| Compound | System | Method | Remark | Result |
|---|---|---|---|---|
| reduced-density amorphous InGaZnO4 (ρ = 5.24 g cm⁻³) | O atom (bonded to 2 Ga and 1 Zn; 3.15 Å from the defect) at an O vacancy (charge 0; the missing O was bonded to 2 Ga and 1 Zn; nearest metals Ga at 1.5 Å, Ga at 1.6 Å, Zn at 1.9 Å, Zn at 3.1 Å and Ga at 3.7 Å) | LAK on r2SCAN geometries | such values missed their lab check; a learned potential made the glass | quadrupole coupling C_Q of ¹⁷O 3.68 MHz |
| amorphous In-Ga-Zn-O (In:Ga:Zn = 5:1:3) | O atom (bonded to 2 In and 1 Ga at 1.84 to 2.14 Å), pristine, quenched model 4 | r²SCAN | such values missed their lab check; a learned potential made the glass | quadrupole coupling C_Q of ¹⁷O 5.71 MHz; field-gradient asymmetry η 0.32 |
| amorphous In-Ga-Zn-O (In:Ga:Zn = 10:1:1) | O atom (bonded to 2 Ga and 1 Zn at 1.85 to 2.01 Å), pristine, quenched model 2 | LAK on r2SCAN geometries | such values missed their lab check; a learned potential made the glass | quadrupole coupling C_Q of ¹⁷O 3.95 MHz |
| amorphous oxide of In and Zn in the atomic ratio 2:1 | O atom (bonded to 3 In and 1 Zn; 2.99 Å from the defect) at interstitial H (charge +1; as a hydroxyl; nearest metals Zn at 2.3 Å, In at 2.6 Å, In at 2.7 Å, In at 2.8 Å and In at 2.8 Å) | HSE06 on r2SCAN geometries | such values missed their lab check; a learned potential made the glass | quadrupole coupling C_Q of ¹⁷O 1.77 MHz |
| amorphous In-Ga-Zn-O (In:Ga:Zn = 4:2:3) | O atom (bonded to 2 In and 2 Zn at 1.96 to 2.21 Å), pristine, quenched model 2 | r2SCAN with semicore states | such values missed their lab check; a learned potential made the glass | quadrupole coupling C_Q of ¹⁷O -2.85 MHz |
| amorphous In-Ga-Zn oxide (In:Ga:Zn = 1:2:1) | O atom (bonded to 3 Ga; 3.50 Å from the defect) at interstitial H (charge +1; as a hydroxyl; nearest metals Zn at 2.4 Å, Ga at 2.4 Å, In at 2.4 Å, Ga at 2.8 Å and In at 2.8 Å) | HSE06 on r2SCAN geometries | such values missed their lab check; a learned potential made the glass | quadrupole coupling C_Q of ¹⁷O 5.84 MHz |
| amorphous In-Ga-Zn oxide (In:Ga:Zn = 1:3:2) | O atom (bonded to 2 In and 1 Ga; 2.79 Å from the defect) at an O vacancy holding two H (charge +2; as one H on metal and a hydroxyl; the missing O was bonded to 1 In, 1 Ga and 2 Zn; nearest metals Ga at 1.7 Å, Zn at 2.1 Å, Zn at 2.3 Å, In at 2.8 Å and Ga at 3.5 Å) | r²SCAN | such values missed their lab check; a learned potential made the glass | quadrupole coupling C_Q of ¹⁷O 5.37 MHz; field-gradient asymmetry η 0.20 |
| amorphous In-Ga-Zn-O (In:Ga:Zn = 3:1:2) | O atom (bonded to 1 Ga and 2 Zn; to 1 In, 1 Ga and 2 Zn without the defect; 3.08 Å from the defect) at an O vacancy (charge 0; the missing O was bonded to 1 In, 1 Ga and 2 Zn; nearest metals In at 1.4 Å, Zn at 1.8 Å, Zn at 2.6 Å, Ga at 3.0 Å and Ga at 3.6 Å) | r²SCAN | such values missed their lab check; a learned potential made the glass | quadrupole coupling C_Q of ¹⁷O 4.61 MHz; field-gradient asymmetry η 0.76 |